{"compound": "indium gallium zinc oxide", "space_group": "R3m, #160", "system": "tungsten-for-indium substitution (W_In), ordered supercell, q = +2, 1 unpaired e⁻, free carriers excluded as phonon scatterers, averaged over all directions", "method": "PBEsol (partly with r²SCAN force constants) + T-matrix and Boltzmann transport", "remark": "the same calculation in r2SCAN missed its lab check on dopants that give free carriers; the defect's scattering is probably a little low; leaves out scattering by the defect's spin or reorientation; the change in the bonds probably reaches beyond the atoms calculated; the real, disordered material conducts heat much less well; sensitive to a small gap between the defect's levels", "threshold defect concentration (lowering the lattice thermal conductivity at 300 K by 10%) [cm⁻³]": 2.2e+19, "threshold defect concentration (lowering the lattice thermal conductivity at 300 K by 50%) [cm⁻³]": 4.7e+20}
{"compound": "dinickel silicide", "space_group": "Pnma, #62", "system": "hafnium-for-silicon substitution (Hf_Si), chemical-potential range limited by precipitation of the pure elements or by vacancies forming spontaneously, without other compounds as competing phases", "method": "PBEsol on r²SCAN geometries", "remark": "not checked against measurements", "solution energy (Ni-rich, Hf from bulk Hf) [eV]": -0.69, "solution energy (Si-rich, Hf from bulk Hf) [eV]": 1.18}
{"compound": "AlSb:O (F-43m, N_O = 2.7×10²⁰ cm⁻³, 1.56% of Sb sites)", "system": "neutral dopant array, unrelaxed cell (undoped r2SCAN+rVV10 lattice), site symmetry 3m, SOC off", "method": "TASK on r²SCAN geometries", "remark": "not checked against measurements", "shift on doping of the lowest level into which the valence band edge splits (majority spin) [eV]": -0.025, "spectral weight of the lowest level into which the valence band edge splits (majority spin) [%]": 86, "shift on doping of the second-lowest level into which the valence band edge splits (majority spin) [eV]": 0.214, "spectral weight of the second-lowest level into which the valence band edge splits (majority spin) [%]": 7}
{"compound": "Y-substituted wurtzite AlN (8.33% cation-site substitution)", "system": "ε = +3% (biaxial), (0001) film, Al44Y4N48 SQS supercell, collective wurtzite-to-wurtzite inversion via the layered-hexagonal geometry", "method": "DFT (LDA)", "spontaneous polarization (half the charge switched along c) [μC/cm²]": 111.3}
{"compound": "polar orthorhombic (Pca21) Hf0.5Zr0.5O2 with La on 6.25% of the cation sites and H on 3.12% of the anion sites", "system": "stress-free, one quasi-random Hf15Zr15La2O62H2 cell, single domain, axis 1 the long one and 3 along the polarization as counted from fluorite", "method": "r²SCAN+rVV10", "remark": "not checked against measurements", "elastic constant C11 [GPa]": 361, "elastic constant C22 [GPa]": 373, "elastic constant C33 [GPa]": 363, "elastic constant C23 [GPa]": 126, "elastic constant C13 [GPa]": 109, "elastic constant C12 [GPa]": 144}
{"compound": "alpha-quartz silica", "system": "arsenic-zirconium pair (As_Si–Zr_Si), charge 0, spin 1/2, about C1 symmetry, nucleus: As with 4 O at 1.72 to 1.86 Å, part of the defect and with the most spin", "method": "r²SCAN on HSE06 geometries", "remark": "this charge is never the stable one; the isotropic part lacks core polarization; in a test radical the isotropic part was over 25% off the all-electron value", "isotropic ⁷⁵As hyperfine coupling a [MHz]": 3881, "axial ⁷⁵As hyperfine coupling b (A∥ = a + 2b) [MHz]": 101}
{"compound": "germanium", "system": "nitrogen-oxygen pair (N_Ge–O_i), at the measured lattice, charge +1, Cs symmetry, local vibrational mode: the 2nd highest of 5", "method": "DFT-r2SCAN", "harmonic wavenumber [cm-1]": 524, "harmonic wavenumber (64-site cell, one k-point) [cm-1]": 522, "harmonic wavenumber (¹⁸O in place of ¹⁶O at the defect's O) [cm-1]": 522, "harmonic wavenumber (¹⁵N in place of ¹⁴N at the defect's N) [cm-1]": 509}
{"compound": "extra Ir atom in borosilicate glass with four B to 15 Si", "system": "q = +1, midgap Fermi level, mean over the most stable site in each supercell", "method": "HSE06 on r²SCAN geometries", "remark": "not checked against measurements; the glass is a bond-switching model", "solution energy (against a free Ir atom) [eV]": -1.13}
{"compound": "reaction Ru(PhEt)(chd)* → Ru(cyclo[CH2CHCHCHCHCH])(PhEt)* + H* on Ru(10-15) precovered with 5.9 NH per nm²", "system": "1.69 nm² cell, PhEt: ethylbenzene, chd: 1,3-cyclohexadiene", "method": "RPBE//rev-vdW-DF2", "remark": "the barrier may be far too high, as the path may not begin at the reactant's lowest pose; the layer rearranges into a higher form than its reference, and a lower one may exist; the search may have missed a lower arrangement of the layer; the barrier may be too low, as DFT didn't follow the whole path; the clean surface was searched harder than the layer", "energy of the transition state less that on the clean surface, both relative to the gas [eV]": 3.49}
{"compound": "Na adatom on single-layer 1T-HfS2", "method": "rev-vdW-DF2", "remark": "the same calculation in r2SCAN+rVV10 missed its lab check on barriers", "hopping diffusion barrier in the easiest direction [eV]": 0.123}
{"compound": "amorphous ternary oxide containing gallium and zinc in a mole ratio of 1 to 5", "system": "O atom (bonded to 1 Ga and 2 Zn; 3.07 Å from the defect) at an O vacancy (charge +2; the missing O was bonded to 4 Zn; nearest metals Zn at 2.1 Å, Zn at 2.4 Å, Zn at 2.6 Å, Zn at 3.0 Å and Ga at 3.2 Å)", "method": "DFT-r2SCAN", "remark": "not checked against measurements; a learned potential made the glass; includes a lasting rearrangement of the glass; without the cell's charged background, about 0.2 eV higher per unit of positive charge; with the core hole its sign may differ", "initial-state O 1s binding-energy shift (relative to its element's mean in the defect-free film) [eV]": -0.15, "initial-state O 1s binding-energy shift (relative to the same atom without the defect) [eV]": 0.16}
{"compound": "2H-tungsten diselenide", "system": "nitrogen-rhenium pair (N_Se–Re_W), 2H polytype, at the measured lattice, charge 0, Cs symmetry, local vibrational mode: the highest of 4", "method": "DFT-r2SCAN", "isotope shift of the harmonic wavenumber (¹⁵N in place of ¹⁴N at the defect's N) [cm-1]": -18.6}
{"compound": "a-InGaZnO (In:Ga:Zn = 5:1:3)", "system": "O atom (bonded to 2 In and 2 Zn; to 2 In and 1 Zn without the defect; 2.51 Å from the defect) at an O vacancy holding two H (charge 0; as two H on metals; the missing O was bonded to 2 In and 2 Zn; nearest metals In at 2.1 Å, Zn at 2.3 Å, In at 2.4 Å, Zn at 2.6 Å and Zn at 3.7 Å)", "method": "LAK on r²SCAN geometries", "remark": "such values missed their lab check; a learned potential made the glass", "quadrupole coupling C_Q of ¹⁷O [MHz]": 2.34}
{"compound": "AlN(0001), with three F for every four top Al atoms", "system": "surface Al atom (bonded to 3 N and F; 1.8 Å below the adsorbate-free surface's top heavy atom; one of 2 alike) beside intact adsorbed HBr, coverage 1.00 per nm²", "method": "HSE06 ΔSCF on r²SCAN+rVV10 geometries", "remark": "its lab check passed, but had no case like this; the slab has an unscreened polarization field; the slab's own field lowers the top's lines by roughly 0.55 eV against the substrate's; at best metastable, as a reacted form is lower; a bond of the surface opens", "core-level Al 2p3/2 binding-energy shift (relative to the substrate's own line) [eV]": 0.93}
{"compound": "MoOF4 adsorbed on Mo(110) with an O precoverage of 10.7 nm⁻²", "system": "A = 1.12 nm²", "method": "rev-vdW-DF2", "remark": "this method missed its lab check on clean surfaces; the layer rearranges into a higher form than its reference, and a lower one may exist; an adsorbed state may be short-lived; the layer has a lower arrangement that the search missed", "adsorption energy (negative if bound) [eV]": -1.63}
{"compound": "(100)-oriented Si0.5Ge0.5 with a bare surface (tilted dimers, p(2×2) superstructure)", "system": "C atom (in C8H13Pt; bonded to 3 H and C) of reacted Pt(MeCp)Me3 (split into C8H13Pt (on Ge and Si) and CH3 (on Si)), θ = 0.82 nm⁻²", "method": "HSE06 ΔSCF on r²SCAN+rVV10 geometries", "remark": "not checked against measurements; one random arrangement of the alloy; other products may be lower", "core-level C 1s binding-energy shift (relative to C bonded to 3 H and C in gaseous Pt(MeCp)Me3) [eV]": -0.50}
{"compound": "wet-etch step in which H3PO4 in water breaks the Ge-O bond of Ge(OH)3-OSiH3 (cluster model of the oxide formed on SiGe)", "system": "explicit solvation by 2 further H2O, 1 mol dm⁻³ etchant, by an associative mechanism", "method": "r²SCAN-D4/SMD//B3LYP-D4", "remark": "this method missed its lab check; the change with temperature is unreliable", "log10 of the Eyring rate per bond in s⁻¹ (80 °C, 1 mol/L of etchant)": 5.9, "log10 of the Eyring rate per bond in s⁻¹ (160 °C, 1 mol/L of etchant)": 5.2}
{"compound": "solid C9H27B3N6 (SMILES CN(C)B1N(C)B(N(C)C)N(C)B(N(C)C)N1C)", "system": "molecular solid, P-1, 2 f.u. per primitive cell", "method": "PBE0-D4//rev-vdW-DF2", "remark": "the same calculation in rev-vdW-DF2 missed its lab check on differences between like compounds; melting and decomposition are ignored", "log10 of the vapor pressure in Pa (25 °C)": 1.2, "log10 of the vapor pressure in Pa (75 °C)": 3.5, "log10 of the vapor pressure in Pa (125 °C)": 5.2, "log10 of the vapor pressure in Pa (175 °C)": 6.5, "sublimation temperature at a vapor pressure of 1 Torr [K]": 317}
{"compound": "ditantalum silicide", "space_group": "I4/mcm, #140", "method": "DFT-r2SCAN", "remark": "not checked against measurements", "bulk ballistic conductance per area at 300 K (along [1-1-1]) [×10¹⁵ S/m²]": 0.457}
{"compound": "Ge–O bond cleavage in GeCl(OH)2-OGeH3 (a cluster model of GeO2) by H3PO4 in aqueous solution", "system": "explicit solvation by 3 further H2O, 1 mol dm⁻³ etchant, by an associative mechanism", "method": "LC-ωPBE-D3(BJ)/SMD//B3LYP-D4", "remark": "this method missed its lab check; the change with temperature is unreliable", "log10 of the Eyring rate per bond in s⁻¹ (80 °C, 1 mol/L of etchant)": 6.9, "log10 of the Eyring rate per bond in s⁻¹ (160 °C, 1 mol/L of etchant)": 6.0}
{"compound": "B3 aluminum phosphide", "system": "interstitial magnesium atom (Mg_i), charge state +2, free-carrier scattering neglected", "method": "PBEsol (partly with r²SCAN force constants) + T-matrix and Boltzmann transport", "remark": "the same calculation in r2SCAN missed its lab check on dopants that give free carriers; the defect's scattering is probably a little low", "lattice thermal conductivity at 300 K (1e17 defects/cm³) [W/(m K)]": 82.6, "lattice thermal conductivity at 300 K (1e18 defects/cm³) [W/(m K)]": 82.0, "lattice thermal conductivity at 300 K (1e19 defects/cm³) [W/(m K)]": 76.9, "lattice thermal conductivity at 300 K (1e20 defects/cm³) [W/(m K)]": 54.1, "lattice thermal conductivity at 300 K (1e21 defects/cm³) [W/(m K)]": 25.1}
{"compound": "polar Pca2₁ ZrO2 containing In on 6.25% of cation sites together with compensating O-site vacancies on 1.56% of O sites", "system": "(001) film, -2% biaxial strain, one Zr30In2O63 SQS, lowest-barrier unconstrained switching path found, 32 f.u.", "method": "HSE06 on r²SCAN+rVV10 geometries", "calculated band gap (at the transition state) [eV]": 5.07}
{"compound": "clean (001)-oriented C54 TiSi2 surface", "system": "C atom (in C6H18HfN3; bonded to 3 H and N; C-N 1.45 Å) of reacted HfCp(NMe2)3 (split into C6H18HfN3 (on Si and Ti) and C5H5 (on Ti)), θ = 0.64 nm⁻²", "method": "PBEsol ΔSCF on r²SCAN+rVV10 geometries", "remark": "not checked against measurements; the thin slab distorts; the surface is metastable, as it has a lower form; other products may be lower; the hole is probably overscreened in this small cell; a charge-transfer final state, so the main line may lie higher", "core-level C 1s binding-energy shift (relative to C bonded to 3 H and N in gaseous HfCp(NMe2)3, after adding the adsorbate-free surface's work function) [eV]": -0.64}
{"compound": "CH3CH(CH3)NCCH3* → CH3CH(CH3)NCCH2* + H* on the Ni/Si-terminated NiSi(010) surface (lattice parameters b < a < c)", "method": "RPBE//rev-vdW-DF2", "remark": "not checked against measurements", "reaction energy (each species adsorbed separately) [eV]": 0.22}